DFT results

Formula, System, Theory, Remark, Nuclear quadrupole coupling constant C_Q of ¹⁷O [MHz]
a-InGaZnO4 at a low density of 5.53 g/cm³, "O atom (bonded to 2 In and 2 Zn at 2.03 to 2.19 Å), defect-free, quenched sample 7", HSE06 on r2SCAN geometries, such values missed their lab check; a learned potential made the glass, -3.89